K$_{3}$TlCl$_{4}$ (space group Pm$\bar{3}$m, #221) was studied in DFT-PBEsol, where its polycrystalline P-wave velocity equals 3.446 km/s, its transverse sound velocity v$_{t}$ of the polycrystalline aggregate equals 1.839 km/s and its Θ$_{D}$ (elastic) equals 196.0 K.
Al$_{6}$P$_{3}$Sb$_{2}$As (space group Pm, #6) was studied in PET-MAD-S 1.6 (machine-learned potential), where its polycrystalline P-wave velocity equals 5.881 km/s, its transverse sound velocity v$_{t}$ of the polycrystalline aggregate equals 3.361 km/s and its Θ$_{D}$ (elastic) equals 387.2 K.
Al$_{4}$Sb$_{3}$As (space group P$\bar{4}$3m, #215) was studied in MACE-MPA-0 (machine-learned potential), where its polycrystalline P-wave velocity equals 4.747 km/s, its transverse sound velocity v$_{t}$ of the polycrystalline aggregate equals 2.568 km/s and its Θ$_{D}$ (elastic) equals 280.6 K.
Within DFT-PBE, Cd$_{4}$TeSe$_{2}$S (space group P$\bar{4}$2m, #111) is found to have a polycrystalline P-wave velocity of 3.482 km/s, a transverse sound velocity v$_{t}$ of the polycrystalline aggregate of 1.691 km/s and a Θ$_{D}$ (elastic) of 180.5 K.